DFT results

Li2NbBiO6 [R3], Ti substituting for Nb, 1 in 4 by DFT-PBE -> largest atomic spin magnetic moment 0.136 μ_B
Li₂VAlO₄ [Pmmn] by HSE06+D3(BJ) -> largest atomic spin magnetic moment 1.464 μ_B